DFT results

Al3BN4 (R3m); r2SCAN meta-GGA; orientationally averaged effective hole mass (harmonic average): 0.700 m_0
Hf3IrPdIn3 (P-6, hexagonal); BEEF-vdW; electronic density of states near the Fermi level (within about 0.2 eV): 0.418 states/eV per atom
Nb3MoRu2 (P4/mmm); GAM; V/N: 16.2 Å^3/atom
RhNi3Al4 (P4/mmm, tetragonal); HSE06 hybrid DFT; V/N: 12.1 Å^3/atom
W2CoNiAl4 (P4mm, tetragonal); PBEsol+SOC; calculated band gap: 0.00 eV
2H-niobium diselenide (P63/mmc, hexagonal), uniaxial [1-100] strain of +4.5%, laterally clamped; rVV10; electronic density of states near the Fermi level (within about 0.2 eV): 1.056 states/eV per atom; E_strain: 17.17 meV per atom; uniaxial stress (tension positive): 5.316 GPa
tetragonal strontium molybdate, 16 GPa; HSE06 hybrid DFT; calculated lowest direct bandgap: 5.360 eV
silane (SiH4) (I-43m, cubic); vdW-DF3-opt2; V/N: 12.9 Å^3/atom
Cd2Zn2Se3Te (C2, monoclinic); GW (G0W0@r2SCAN); calculated band gap: 1.72 eV
C2H2N6O4 (P21/c); r2SCAN+D3(BJ); smallest first-neighbour distance of carbon: 1.085 angstrom; longest C bond length in the first coordination shell: 1.443 angstrom
SrCoNi4 (P-6m2); OFR2; electronic density of states near the Fermi level (within about 0.2 eV): 1.281 states/eV per atom; spin polarization near the Fermi level: -75.60 %; highest spin magnetic moment among all atomic sites: 1.791 Bohr magnetons
tetragonal bismuth oxybromide, ε_biax = -4.5% in the (001) plane; rev-vdW-DF2 (remark: doubtful); orientationally averaged effective hole mass (harmonic average): 1.206 m_0
SnGe4Pb (P3m1); WC (remark: doubtful: it includes the strain energy of another functional's geometry); formation enthalpy: 0.15 eV atom⁻¹
Cu2CoSn (F-43m, cubic), at the lattice parameters of Au2CoSn; rev-vdW-DF2; electronic density of states near the Fermi level (within about 0.2 eV): 0.970 states/eV per atom; mean magnitude of the group velocity on the Fermi surface: 3.118 10⁵ m/s; spin polarization near the Fermi level: -56.26 %; highest spin magnetic moment among all atomic sites: 1.264 Bohr magnetons
ScInSeTe2 (R-3m, rhombohedral), R-3m-type order, 33% pairs of dissimilar atoms; rev-vdW-DF2; V/N: 28.8 Å^3/atom
InGa2AlAs4 (Pm, monoclinic); PET-OMat-S (machine-learned potential); V/N: 25.2 Å^3/atom